Simulation summary

DFT (r2SCAN) run on Al1 La1 N1 Pt1 (P4/nmm, No. 129) finished: plasma frequency = 4.33 eV, rms Fermi velocity = 6.22 ×10⁵ m/s, resistivity times mean free path = 16.9 ×10⁻¹⁶ Ω m², lowest plasma frequency = 4.30 eV, highest plasma frequency = 4.35 eV, resistivity times mean free path along best axis = 16.6 ×10⁻¹⁶ Ω m²
DFT (r2SCAN) run on Al1 Ni12 Ti3 (P4/mmm, No. 123) finished: plasma frequency = 2.28 eV, rms Fermi velocity = 2.47 ×10⁵ m/s, resistivity times mean free path = 32.2 ×10⁻¹⁶ Ω m², lowest plasma frequency = 2.01 eV, highest plasma frequency = 2.40 eV, resistivity times mean free path along best axis = 29.1 ×10⁻¹⁶ Ω m²